DFT results

silicon atom in place of scandium at the Σ5 [001](310) symmetric tilt grain boundary in L12 Al3Sc, one impurity atom per 1.06 nm² by DFT-PBEsol (remark: not checked against measurements) -> E_seg,min (from a substitutional site in bulk Al3Sc, negative if bound) -1.33 eV